Computed values

We ran r²SCAN on a Pt-on-Ru substitution (PtRu) in LaRuSi2 (No. 11) (1 of 8 replaced) and found that its cell length a is 4.537 Å, its lattice parameter b is 4.141 Å, its length of lattice vector c is 8.367 Å, its average distance from the dopant site to its 5 nearest neighbors is 2.481 Å and its volume change per atom is 0.372 %.

When a C-on-B substitution (CB) in ordered Ba0.5Sr0.5Pt4B (No. 191) (1 of 6 replaced) is calculated with r²SCAN, the cell length a is 5.608 Å, the length of lattice vector c is 7.478 Å, the average distance from the dopant site to its 6 nearest neighbors is 2.170 Å and the volume change per atom is -0.163 %.

As measured, HgS (red, P3121) has a density of 8.09 g/cm³ (298 K). When mercury sulfide (No. 5) is calculated with GGA-PBEsol, the cell length a is 7.175 Å, the lattice parameter b is 4.143 Å, the length of lattice vector c is 9.415 Å, the ρ is 8.281 g/cm^3, the ⟨d_NN⟩ is 2.397 Å and the average distance between S and its 4 nearest neighbours is 2.718 Å.

We ran r²SCAN on a Sn-on-Zr substitution (SnZr) in Hf3ZrO (No. 166) (1 of 7 replaced) and found that its cell length a is 6.369 Å, its length of lattice vector c is 7.815 Å, its average distance from the dopant site to its 12 nearest neighbors is 3.187 Å and its volume change per atom is -0.147 %.